Computed values

HSE06 predicts that a complex of Si incorporated on the Hf sublattice and Ti incorporated on the Hf sublattice in ferroelectric orthorhombic HfO₂ (charge -3, spin 3/2, about C1 symmetry, nucleus: O with 1 Si at 1.68 Å and 2 Hf at 2.17 to 2.22 Å, 3.65 Å from the atom with the most spin) (remark: a state with opposed spins is lower; the ground state is unsure; the electron may be partly the host's own; the sign means little, as η is near 1) has an electric quadrupole interaction constant eQV_zz/h of O-17 of 3.15 MHz and an asymmetry of the EFG tensor of 0.95.